Computed values

Formula; Space group; Functional; ΔEf [eV atom⁻¹]
AlMgNaF6; Cm, No. 8; r²SCAN; -3.68
α-quartz-type boron arsenate; -; GGA-PBE; -1.62